Task: estimate the RPBE result for InAlSbP in Pmm2 (remark: doubtful: it includes the strain energy of another functional's geometry).
Answer: energy of formation -0.22 eV/atom

Task: estimate the PET-OMat-S (machine-learned potential) result for CuPt-ordered Ga2PAs.
Answer: energy of formation -0.37 eV/atom

Q: What does r2SCAN meta-GGA give for MgSnO3 in Cm (remark: doubtful: it includes the strain energy of another functional's geometry)?
A: The energy of formation is -2.25 eV/atom.

Q: What does AM05 give for Ruddlesden–Popper Li2SrNb2O7 in I4/mmm?
A: The energy of formation is -2.73 eV/atom.

Q: What does PET-OMAD-S (machine-learned potential) give for η-AuSn4 in Ccce?
A: The energy of formation is -0.11 eV/atom.
Experimentally, AuSn4 (phase not stated) has a formation enthalpy of -9.25 kcal/mol (298.15 K).

Q: What does TPSS give for VCrS4 in I-4 (1 + 1 superlattice) (remark: doubtful: it includes the strain energy of another functional's geometry)?
A: The energy of formation is -0.43 eV/atom.

Q: What does PBE+D3(BJ) give for a 2D sheet of MoSTe?
A: The energy of formation is -0.47 eV/atom.

Task: estimate the PET-OMat-S (machine-learned potential) result for MgVAs2 in P6_3/mmc.
Answer: energy of formation -0.33 eV/atom